We ran r2SCAN meta-GGA on YScAu₆ in C2/m, monoclinic and found that its 4d orbital population per Y atom (occupied states) is 2.2, its occupied Y 4d band center relative to the Fermi level is -3.26 eV, its 3d orbital population per Sc atom (occupied states) is 1.8, its occupied Sc 3d band center relative to the Fermi level is -2.84 eV, its 5d orbital population per Au atom (occupied states) is 9.7 and its occupied Au 5d band center relative to the Fermi level is -4.71 eV.

When ScRu2Al in P4/mmm is calculated with r2SCAN meta-GGA, the 3d orbital population per Sc atom (occupied states) is 1.8, the occupied Sc 3d band center relative to the Fermi level is -2.17 eV, the 4d orbital population per Ru atom (occupied states) is 7.5, the occupied Ru 4d band center relative to the Fermi level is -1.84 eV, the 3p orbital population per Al atom (occupied states) is 2.1 and the occupied Al 3p band center relative to the Fermi level is -2.87 eV.

When CsAg(BF₄)₂ in R3̄, rhombohedral is calculated with r2SCAN meta-GGA, the 5p orbital population per Cs atom (occupied states) is 6.0, the normalized first moment of the occupied Cs 5p projected density of states about the VBM is -5.97 eV, the 4d orbital population per Ag atom (occupied states) is 10, the normalized first moment of the occupied Ag 4d projected density of states about the VBM is -0.39 eV, the 2p orbital population per B atom (occupied states) is 0.8 and the normalized first moment of the occupied B 2p projected density of states about the VBM is -6.63 eV.

We ran r²SCAN+rVV10 on CsCu₂I₂Br in P2₁/m, monoclinic and found that its 4p orbital population per Br atom (occupied states) is 5.5 and its normalized first moment of the occupied Br 4p projected density of states about the VBM is -4.07 eV.

We ran r2SCAN meta-GGA on Y2Fe5C4 in Fmmm and found that its 4d orbital population per Y atom (occupied states) is 2.2, its occupied Y 4d band center relative to the Fermi level is -3.41 eV, its 3d orbital population per Fe atom (occupied states) is 6.6, its occupied Fe 3d band center relative to the Fermi level is -2.91 eV, its 2p orbital population per C atom (occupied states) is 3.4 and its occupied C 2p band center relative to the Fermi level is -5.05 eV.

When Y4Ni4In in C2/m is calculated with r2SCAN meta-GGA, the 5p orbital population per In atom (occupied states) is 2.5 and the occupied In 5p band center relative to the Fermi level is -2.44 eV.

When La3Ni2Ag4 in C2/m is calculated with r2SCAN meta-GGA, the 5d orbital population per La atom (occupied states) is 2.3, the occupied La 5d band center relative to the Fermi level is -2.15 eV, the 4f orbital population per La atom (occupied states) is 0.2, the occupied La 4f band center relative to the Fermi level is -1.81 eV, the 3d orbital population per Ni atom (occupied states) is 8.9 and the occupied Ni 3d band center relative to the Fermi level is -1.52 eV.

We ran r2SCAN meta-GGA on Ba₃Pd₂Sn₇ in Cmmm, orthorhombic and found that its 5p orbital population per Ba atom (occupied states) is 6.0, its occupied Ba 5p band center relative to the Fermi level is -13.52 eV, its 4d orbital population per Pd atom (occupied states) is 9.4, its occupied Pd 4d band center relative to the Fermi level is -3.21 eV, its 5s orbital population per Sn atom (occupied states) is 1.6 and its occupied Sn 5s band center relative to the Fermi level is -6.99 eV.

We ran r2SCAN meta-GGA on InGa₂F₉ in P321, trigonal and found that its 4p orbital population per Ga atom (occupied states) is 0.6, its normalized first moment of the occupied Ga 4p projected density of states about the VBM is -2.90 eV, its 2p orbital population per F atom (occupied states) is 5.6 and its normalized first moment of the occupied F 2p projected density of states about the VBM is -1.37 eV.

When Na2Lu(CO3)(PO4) in P21/m is calculated with r2SCAN meta-GGA, the 3p orbital population per P atom (occupied states) is 1.0, the normalized first moment of the occupied P 3p projected density of states about the VBM is -5.57 eV, the 2p orbital population per O atom (occupied states) is 4.9 and the normalized first moment of the occupied O 2p projected density of states about the VBM is -3.04 eV.

We ran r2SCAN meta-GGA on Sc3NiIr2Al3 in P-62m and found that its 3p orbital population per Al atom (occupied states) is 2.4 and its occupied Al 3p band center relative to the Fermi level is -3.32 eV.

When wolframite-type manganese(II) molybdate is calculated with r²SCAN+U, the 3d orbital population per Mn atom (occupied states) is 5.1, the normalized first moment of the occupied Mn 3d projected density of states about the VBM is -2.30 eV, the 4d orbital population per Mo atom (occupied states) is 3.3, the normalized first moment of the occupied Mo 4d projected density of states about the VBM is -5.17 eV, the 2p orbital population per O atom (occupied states) is 4.9 and the normalized first moment of the occupied O 2p projected density of states about the VBM is -3.68 eV.